DFT results

compound; space group; case; method; remark; result; experiment
WB2; R-3m; -; PET-OMat-S (machine-learned potential); -; energy of formation -0.3 eV per atom; -
LaY5As6; C2/m; -2% biaxial strain in the (010) plane; DFT-PBEsol; -; volume 24 Å³ per atom; -
TiSnPt2S8; C2/m; -; DFT-r2SCAN; -; "lattice constant a 11.85 Å; lattice constant b 7.137 Å; lattice constant c 7.171 Å; density 5.342 g/cm³; mean distance to the nearest neighbour 2.417 Å; β of the conventional cell 123.5 °"; -
Cd3Mg2STe4; Cm; -; DFT-r2SCAN; -; energy of formation -0.8 eV per atom; -
Mn; Im-3m; at 10 GPa; MEAM (force field); -; enthalpy relative to the P63/mmc structure 10.33 meV/atom; -
Al2SeS; P21/m; -; r2SCAN+D3(BJ); -; "density 2.933 g/cm³; mean distance to the nearest neighbour 2.344 Å; lattice constant a 6.331 Å; lattice constant b 3.659 Å; lattice constant c 8.353 Å; β of the conventional cell 105.0 °"; -
Sn5ZnSe5Te; Pmm2; -; DFT-r2SCAN; -; density of states within about 0.4 eV of the Fermi level 0.087 states/eV per atom; -
Se; Pm-3m; -; HISS; -; bulk modulus 87 GPa; Se (hexagonal, P3121): bulk modulus 9.1 GPa (298 K)
UZn2P2O10; C2/m; -; DFT-r2SCAN; -; lowest optical phonon at the zone centre (negative if imaginary) 58.01 cm⁻¹; -
H8NC3Cl; P21/c; +1.2% strain applied along the [010] axis; DFT-HSE06; -; "calculated smallest direct gap 7.120 eV; hole mass (harmonic mean over directions) 3.227 m_e"; -
CSe2; Pnma; P = 2 GPa; rev-vdW-DF2; -; calculated smallest direct gap 1.909 eV; -
InSbS2; R3m; -; r2SCAN+rVV10; -; "lattice constant a 3.900 Å; lattice constant c 23.32 Å; density 4.876 g/cm³; mean distance to the nearest neighbour 2.772 Å; shortest distance from Sb to its first shell of neighbours 2.677 Å; longest distance from Sb to its first shell of neighbours 2.862 Å"; -
Pb4SnS3Se2; I4/mmm; -2% strain applied along the [110] axis; PET-MAD-S 1.6 (machine-learned potential); -; volume 27 Å³ per atom; -
NpAsTe; P4/nmm; -; WC; -; "density of states within about 0.2 eV of the Fermi level 2.514 states/eV per atom; spin polarisation near the Fermi level 92.06 %; largest spin moment on one atom 3.419 μB"; -
Ce4Pt3AuIn2; Amm2; -; DFT-HSE06; -; energy of formation -1.0 eV per atom; -
Ba3CaHf2S8; P-3m1; -; evGW0@r2SCAN; -; calculated band gap 4.0 eV; -
Sr2BiI; R-3m; -; DFT-PBEsol; -; volume 39 Å³ per atom; -
MnGe4Se5; I4; -; DFT (LDA); "not the ground state; doubtful: it includes the strain energy of another functional's geometry"; energy of formation -0.2 eV per atom; -
LiMg2AlSe4; I-4; -; HSE12+SOC; -; "elastic constant C13 37.38 GPa; elastic constant C33 61.05 GPa; elastic constant C44 25.87 GPa; Poisson's ratio (Hill average) 0.316; longitudinal speed of sound in a polycrystal 4.607 km/s; transverse speed of sound in a polycrystal 2.388 km/s"; -
Ga2S3; R-3m; -; r2SCAN+D3(BJ); -; "lattice constant a 3.523 Å; lattice constant c 26.21 Å; density 4.167 g/cm³; mean distance to the nearest neighbour 2.391 Å; shortest distance from Ga to its first shell of neighbours 2.328 Å; longest distance from Ga to its first shell of neighbours 2.328 Å"; Ga2S3 (α): density 3.65 g/cm³
ScSbSe3; -; free-standing 2D crystal, biaxial in-plane strain ε = +1.6%; PET-OMAD-S (machine-learned potential); -; lowest optical phonon at the zone centre (negative if imaginary) 53.50 cm⁻¹; -
Ti3Te2Se; R32; in the Zr3Te2Se lattice; PET-OMat-S (machine-learned potential); -; bulk modulus 45 GPa; -
In3AlAs2Sb2; Pmm2; -; DFT-HSE06; -; calculated smallest direct gap 0.556 eV; -
TaZnAl2; I4/mmm; -; DFT-r2SCAN; -; energy of formation -0.2 eV per atom; -